Calculated properties

r2SCAN gives Cu12VAs3S16 (space group R3c, No. 161) an electron occupation of the 4p subshell per arsenic atom of 2.7, an electron occupation of the 3p subshell per sulfur atom of 4.7 and an occupied S 3p band centre relative to the VBM of -4.22 eV.

r2SCAN predicts that Hf2ZrPd2Cu2As4 (space group Pm, No. 6) has an electron occupation of the 3d subshell per copper atom of 9.7, a DOS-weighted average of E − EF over occupied Cu 3d states of -3.87 eV, an electron occupation of the 4s subshell per arsenic atom of 1.5, a DOS-weighted average of E − EF over occupied As 4s states of -12.24 eV, an electron occupation of the 4p subshell per arsenic atom of 3.8 and a DOS-weighted average of E − EF over occupied As 4p states of -4.33 eV.

r2SCAN predicts that SrCaSi (space group P-62m, No. 189) has an electron occupation of the 3p subshell per silicon atom of 4.4 and a DOS-weighted average of E − EF over occupied Si 3p states of -1.39 eV.

r2SCAN gives Y6GaSe5 (space group C2/m) an electron occupation of the 4d subshell per yttrium atom of 2.1, an electron occupation of the 4s subshell per gallium atom of 1.2, a DOS-weighted average of E − EF over occupied Ga 4s states of -6.42 eV, an electron occupation of the 4p subshell per gallium atom of 2.6, a DOS-weighted average of E − EF over occupied Ga 4p states of -1.50 eV and an electron occupation of the 4p subshell per selenium atom of 4.6.